First-principles data

Within CCSD(T) (Psi4, basis: def2-TZVPD), the reaction of HF with (H3C)3Si-OH is found to have a ΔE of -0.492 eV.
Within CCSD(T) at the basis limit, HF attack at the (HO)2Si site of the fluorine-terminated Si2O2 ring is found to have a ΔE of -1.807 eV.
Within MP2 (Psi4, basis: cc-pwCVTZ, core: correlated), the SiF2-loss channel of F2(H3SiO)Si–SiF3 is found to have a ΔE of 1.190 eV.